Simulation summary

MoSe2, sheet, on the lattice of MoS2 by RPBE → CBM depth below vacuum 3.67 eV
Y2Ge2S5, sheet by DFT-PBE → CBM depth below vacuum 5.62 eV